Calculated properties

## aqueous cleavage of the Si-O bond of Si(CH2SiH3)(OH)2-OSiH3 (a cluster model of a low-k film or a silane's monolayer) by water, 3 further explicit waters, in pure water, associative path
PBE0-D3(BJ)/SMD//B3LYP-D4 results
remark: this method missed its lab check; in ωB97M-V/SMD it lies below a neighboring minimum, so is no barrier from that side
Gibbs energy of the first transition state relative to the separated reactants (Si-O forms and 2 H transfers, 25 °C): 92.1 kJ/mol
Gibbs energy of the second transition state relative to the separated reactants (Si-O breaks and H transfer, 25 °C): 93.2 kJ/mol

## Cl_O defect in amorphous Ga₂O₃, at an O site originally bonded to Ga at 1.81 Å, Ga at 1.89 Å, Ga at 1.90 Å
DD-PBE0 results
remark: a learned potential made the glass; not checked against measurements; one site in one model; the ion has left its site, so it's more like an interstitial near a neutral vacancy
transition level below conduction band (+1/-1): 0.80 eV

## otherwise H-covered Si(110), band of the antisymmetric Si-H stretch of SiH3 bonded to Si (one mode per cell) at the reacting site after the step SiH3Cl(g) → SiH3* + Cl* (at two bonded surface atoms (bare Si and bare Si)), 1.3 nm² cell
DFT (PBEsol) results
remark: the product may have lower forms
mean length of the stretching bonds: 1.500 Å

## C (carbon) in Fd-3m, complex of substitutional aluminum and substitutional oxygen (AlC–OC), charge +1, atom: O with 3 C at 1.62 Å and 1 Al at 1.75 Å, part of the defect
PBEsol ΔSCF on r²SCAN geometries results
remark: such values missed their lab check; less sure, as charge may have moved towards the hole
core-level O 1s binding-energy shift (relative to interstitial O at charge 0): 3.53 eV

## amorphous Al₂O₃ with 7.2 OH/nm², reaction O-H* + Mo(NtBu)2(NMe2)2 → O-Mo(NtBu)2(NMe2)* + HNMe2 (Mo(NtBu)2(NMe2)2 = bis(tert-butylimido)bis(dimethylamido)molybdenum) at a full inhibitor layer of acetylacetone (enol) (bound by Hacac + OH* → C5H7O2* + H2O; 3.6 per nm²), 1.11 nm² cell, gas at 10 Pa
transition-state theory on optB88-vdW//r²SCAN+rVV10 results
remark: not checked against measurements; a surface atom is drawn up, over an unknown barrier; an unconfirmed saddle; crowded by its periodic images; one patch of a glass that a learned potential made; the slab has a lower form; with estimated vibrations
log10 of the net rate per site in s⁻¹, ignoring competing reactions (150 °C): -9.9
log10 of the net rate per site in s⁻¹, ignoring competing reactions (250 °C): -9.2
log10 of the net rate per site in s⁻¹, ignoring competing reactions (350 °C): -8.6

## Si(001)-(2×1):H surface, apart from the reacting sites, reaction NH3(g) → NH2* + H* (dissociative adsorption) at the two atoms of one dimer (bare Ge and bare Ge), 2.36 nm² cell
ωB97M-V//r²SCAN+rVV10 results
remark: r2SCAN+rVV10 missed its lab check on barriers
activation barrier (from the adsorbed state): 1.41 eV
transition-state energy (relative to the separated reactants): 0.19 eV
reverse barrier: 1.53 eV

## hydroxylated monoclinic ZrO₂ (-111) surface with a bridging OH density of 4.5 nm⁻², reaction EtOH → OEt* + H* (by O-H scission; EtOH = ethanol), 1.33 nm² cell
r²SCAN+rVV10 results
length of the new H-O bond in the product: 1.00 Å
length of the new O-Zr bond in the product: 2.05 Å

## single Nb atom on freestanding pristine monolayer InSe
r²SCAN+rVV10 results
remark: this method missed its lab check; a lower state that displaces an atom of the sheet isn't counted
binding energy (at its deepest site, against the free atom, positive if bound): 3.48 eV
energy relative to bulk Nb (at its deepest site): 3.29 eV

## Ti(NH)I₂(ads) → TiNI₂(ads) + H(ads) on TiN(100) with mixed N/Ti termination
rev-vdW-DF2 results
N-H distance in the transition state (breaking bond): 1.36 Å
magnitude of the transition state's imaginary frequency (rigid slab): 1416 cm-1
net Bader charge on the adsorbate in the transition state: -0.38 e
zero-point correction to the forward barrier: -0.11 eV

## SiN adsorbed on Si-terminated t-WSi₂(112)
rev-vdW-DF2 results
remark: this method missed its lab check; the surface itself rearranges
formation energy (against NH3(g), SiH4(g) and H2(g)): -0.32 eV

## bare Cu(111) surface, reaction AlMe3 → AlMe2* + Me* (AlMe3 = trimethylaluminium), 0.88 nm² cell, gas at 10 Pa
transition-state theory on rev-vdW-DF2//r²SCAN+rVV10 results
remark: this method missed its lab check on sticking probabilities; a lower path may exist; the product can fall back, so it assumes a further step that takes 1 s
log10 of the net rate per site in s⁻¹, ignoring competing reactions (150 °C): -4.5
log10 of the net rate per site in s⁻¹, ignoring competing reactions (250 °C): -6.1
log10 of the net rate per site in s⁻¹, ignoring competing reactions (350 °C): -7.1
log10 of the net rate per site in s⁻¹, ignoring competing reactions (450 °C): -7.8

## mixed OH- and H-terminated Ge(100)-(2×1), one of each on every dimer, OH all on one side of the dimer row, reaction O-H* + Ti(OiPr)4 → O-Ti(OiPr)3* + iPrOH (first ligand exchange), 1.28 nm² cell
RPBE//r²SCAN+rVV10 results
remark: r2SCAN+rVV10 missed its lab check on barriers; crowded by its periodic images
activation barrier (from the adsorbed state): 0.57 eV
transition-state energy (relative to the separated reactants): 1.02 eV
reverse barrier (from the adsorbed products): 0.33 eV

## unsaturated bond on a C atom bonded to three Si atoms, close to the interface of SiO₂ on 4H-SiC(11-20), 0.8 Å into the 4H-SiC from interface 1, total charge 0, reaction: C• + H2 → C-H + H
hybrid DFT (HSE06) results
remark: one path at one site in one model; this method missed its lab check
forward barrier: 0.33 eV
reverse barrier: 0.47 eV
reaction energy (final less initial state): -0.14 eV

## gas-phase CH₂FO fragmenting into HCHO and atomic fluorine, parent molecule: fluoromethoxy radical
PBE0-D3(BJ)//ωB97X-D3(BJ) results
remark: not checked against measurements
bond dissociation energy at 0 K: 2.05 eV

## bare Mo(110), Hf atom (bonded to 10 C and 2 Cl, and to 2 Mo of the surface) of intact adsorbed HfCp2Cl2, coverage 0.89 per nm²
RPBE ΔSCF on r²SCAN+rVV10 geometries results
remark: its lab check passed, but had no case like this; its calibration, in a metal, may not carry over; at best metastable, as a reacted form is lower; less sure for a transition metal in a compound
core-level Hf 4f7/2 binding energy (from the Fermi level, calibrated to one measured line): 16.18 eV

## gaseous RhCp(C2Me2)(CO), name: (2-butyne)(carbonyl)(cyclopentadienyl)rhodium
ωB97M-V//ωB97X-D3(BJ) results
C 2p share of the orbital emptied by vertical ionization: 64 %
Rh 4d share of the orbital emptied by vertical ionization: 26 %
O 2p share of the orbital emptied by vertical ionization: 6 %
root-mean-square radius of the orbital emptied by vertical ionization: 2.2 Å